Computed values

We ran BEEF-vdW on a (10-11)-oriented surface of Fe₂Co₃ (space group R-3m) (6.4 Å thick film) (remark: not the ground state) and found that its density of states within about 0.2 eV of the Fermi level is 1.005 states/eV per atom, its spin polarisation near the Fermi level is -71.47 % and its largest spin moment on one atom is 2.776 μB.

We ran v2-sregTM on 4H-Ag (space group P6₃/mmc) and found that its density of states within about 0.4 eV of the Fermi level is 0.262 states/eV per atom.